Within DFT (r2SCAN), YIrAl [P-62m, #189] is found to have a density of states within about 0.2 eV of the Fermi level of 0.662 states/eV per atom.